compound; space group; case; method; calculated band gap [eV]
C₅FeO₅; C2/c; +2.4% biaxial strain in (100), no Poisson relaxation; HSE06+D3; 4.9